DFT results

* V4AgS8 [I-4m2], (001) surface, 14.4 Å film: DFT-HSE06 DOS near EF (about ±0.2 eV) 0.097 states/eV per atom, degree of spin polarisation around EF 17.11 %, maximum spin magnetic moment on a single atom 1.670 Bohr magnetons
* Te2As2Se [#166], 2D sheet, 3L: PET-MAD-S 1.6+D3(BJ) (machine-learned potential) cleavage energy Ecl 0.38 J/m2
* Sc4HfN4(10-11) surface [#166], film 5.5 angstroms in thickness: HSE03 (remark: doubtful: it includes the strain energy of another functional's geometry) E_surf 2.35 J/m2
* ScMoO2(11-20) surface [#166], film 9.1 angstroms in thickness: vdW-DF-cx (remark: doubtful: a missing or small moment may come from starting with too little spin, or none) DOS near EF (about ±0.2 eV) 0.571 states/eV per atom
* In2MnZr2S6(010) surface [#12], film 10.9 angstroms in thickness: SevenNet-0 (machine-learned potential) (remark: not the ground state) E_surf 0.57 J/m2
* ZrPd6Ga [#123], In_Pd center (next to 2 Ga, 8 Pd and 2 Zr), on 1 of 24 sublattice sites: BEEF-vdW (remark: doubtful: it includes the strain energy of another functional's geometry) substitutional energy 0.20 eV
* stannite Cu2CdSnSe4 [#121], Sc_Sn center, on 1 of 4 sublattice sites: DFT-r2SCAN substitutional energy -2.74 eV
* hexagonal InGaO3 [#194], Rh_In center, on 1 of 6 sublattice sites: TPSS (remark: doubtful: it includes the strain energy of another functional's geometry) substitutional energy 2.32 eV
* In4NP3 [P3m1], neutral P vacancy (site 3 of 3), 32-atom cell, from the pure elements: DFT-r2SCAN (remark: doubtful) formation energy 2.29 eV
* TiNb3Si2 [Fmm2]: DFT-HSE06 DOS near EF (about ±0.4 eV) 0.504 states/eV per atom
* Ti2NiSi2 [#127]: MACE-MPA-0 (machine-learned potential) elastic stiffness c44 125.4 GPa, Poisson's ratio from the Hill-averaged bulk and shear moduli 0.276, longitudinal wave velocity of the polycrystalline aggregate 7.494 km/s, isotropic aggregate VS 4.169 km/s, Debye temperature from elastic constants 575.5 K
* TlSe-type InGaTe2, Ge_Te center, on 1 of 16 sublattice sites: SCAN+rVV10 (remark: doubtful: it includes the strain energy of another functional's geometry) substitutional energy 1.70 eV
* K2N2F [C2/m], (010) surface, 5.7 Å film: DFT-r2SCAN mean distance to the closest neighbouring atom 2.021 angstrom, film thickness t from the outermost nuclear positions 4.072 angstrom, closest atom–atom distance 1.148 angstrom
* Zr4RhCo [#97], B_i^{0} center, 24-atom supercell: SOGGA DOS near EF (about ±0.4 eV) 1.084 states/eV per atom
* Hf3TiTe8, Bi substituting for Te (next to 3 Hf) in a sheet, 1 in 24: DFT (LDA) workfunction 5.20 eV
* FeCo4Ge, (100) film, about 15 Å thick (on the ordered crystal's own axes): DFT-PBEsol net magnetization 1.31 μ_B/atom
* CoNiCu4 [Cm], (010) surface, 3.7 Å film: DFT-PBEsol E_surf 2.16 J/m2
* FeNi6 [#71]: DFT-PBEsol cell volume per atom 10.5 Å^3/atom
* TiCoNiZn [#119]: DFT-r2SCAN unit cell dimension a 3.881 angstrom, cell length c 6.400 angstrom, ρ 7.955 g/cc, mean distance to the closest neighbouring atom 2.515 angstrom, closest atom–atom distance 2.515 angstrom
* Co2Pt, (001) slab, thickness ≈ 11 Å: WC workfunction 4.84 eV
* Ta3V3Rh2 [#155]: r2SCAN+SOC (remark: doubtful: the average over energy may be far from the value at the Fermi level itself, and can even change the other way) DOS near EF (about ±0.4 eV) 0.800 states/eV per atom
* La2RuSi [#160], V_Ru^{0} center, 28-atom cell, chemical potentials of the pure elements: DFT-HSE06 (remark: doubtful: it includes the strain energy of another functional's geometry) formation energy 1.81 eV
* Pd15AgSn4 [#123], Ga_Sn center (site 2 of 2), on 1 of 8 sublattice sites: DFT-r2SCAN DOS near EF (about ±0.4 eV) 0.646 states/eV per atom
* Ga4Al3As7 [#146]: DFT-r2SCAN unit cell dimension a 10.61 angstrom, cell length c 9.824 angstrom
* TaNbCrRu [P4mm], (110) surface, 8.7 Å film: MACE-MPA-0 (machine-learned potential) E_surf 2.18 J/m2
* Sr2AuIn6 [#164], Ag_In center, on 1 of 36 sublattice sites: DFT-HSE06 (remark: doubtful: the k-mesh, or the interpolation on it, may be too coarse) substitutional energy 0.33 eV
* NbMoSiGe3 [#38]: WC DOS near EF (about ±0.4 eV) 0.322 states/eV per atom
* Ba2TiSnO6 [#225]: AM05 calculated band gap Eg 2.96 eV
* V12Al3Sn [Pmmm], neutral Al vacancy (site 1 of 2), 32-atom cell: DFT-r2SCAN DOS near EF (about ±0.4 eV) 1.216 states/eV per atom
* HfZrSn [P31m], Na substituting for Hf, 1 in 9: DFT-HSE06 DOS near EF (about ±0.4 eV) 0.471 states/eV per atom
* Cd3Zn2SSe4 [Cm], neutral Zn vacancy (site 1 of 2), 30-atom cell, from the pure elements: DFT (LDA) (remark: doubtful: it includes the strain energy of another functional's geometry) formation energy 3.41 eV
* LaYCu2 [#225]: DFT-PBEsol DOS near EF (about ±0.4 eV) 0.902 states/eV per atom